Computed values

With HSE06+D3(BJ), we obtain for an O DB (two Hf backbonds) + H near the a-HfO2/ML-WS2 interface (distance from interface 2 into the amorphous HfO2: 1.4 Å) (remark: one site in one model; a lower structure may be missing; not checked against measurements) a binding energy (positive if bound) relative to interstitial H 5.6 Å into the amorphous HfO2 (Fermi level at the VBM of monolayer WS2) of 0.84 eV, a binding energy (positive if bound) relative to interstitial H 5.6 Å into the amorphous HfO2 (Fermi level at mid-gap of monolayer WS2) of 0.84 eV and a binding energy (positive if bound) relative to interstitial H 5.6 Å into the amorphous HfO2 (Fermi level at the CBM of monolayer WS2) of 0.84 eV.